- Sn5MgS4Te2 (No. 156), using the Cd5MgS4Te2 cell parameters: r²SCAN (remark: without LO-TO splitting) highest optical phonon frequency at Γ 333 cm⁻¹
- GaAl4As4P (No. 119): GFN1-xTB (tight binding) (remark: without LO-TO splitting) highest optical phonon frequency at Γ 403 cm⁻¹
- K2PbSnSb2 (No. 156): r²SCAN (remark: without LO-TO splitting) highest optical phonon frequency at Γ 171 cm⁻¹
- Ti3Zn2Si (No. 123): SevenNet-0 (machine-learned potential) (remark: without LO-TO splitting) highest optical phonon frequency at Γ 432 cm⁻¹